First-principles data

At the TM level, a nitrogen atom occupying an oxygen lattice site (site 1 of 7) in Al₂Ti₂GeO₉ (space group C2/m, No. 12) (1 in 18) (remark: doubtful: it includes the strain energy of another functional's geometry) shows a substitution energy of 4.48 eV.
At the AM05 level, V₁₂AuGa₃ (space group Pmmm, No. 47) shows a density of states N(E) averaged over approximately EF ± 0.4 eV of 1.387 states/eV per atom.